DFT results

GePb$_{4}$Sn$_{3}$ [Cm] by DFT-PBE → density of states within about 0.2 eV of the Fermi energy 0.164 states/eV per atom
B$_{2}$FeNi [Amm2], applied [001]–[010] shear of +0.75% by WC → density of states within about 0.2 eV of the Fermi energy 0.448 states/eV per atom, avg. Fermi velocity v$_{F}$ 3.058 10⁵ m/s, electron spin polarization in an energy window around E$_{F}$ 6.60 %, largest on-site spin moment 0.948 μ_B
face-centered cubic platinum by DFT (LDA) → density of states within about 0.2 eV of the Fermi energy 1.756 states/eV per atom, avg. Fermi velocity v$_{F}$ 4.385 10⁵ m/s
AgAl [R-3m], relaxed from R-3m by DFT-r2SCAN → density of states within about 0.2 eV of the Fermi energy 0.252 states/eV per atom, energy relative to the Cmmm phase -67.24 meV/atom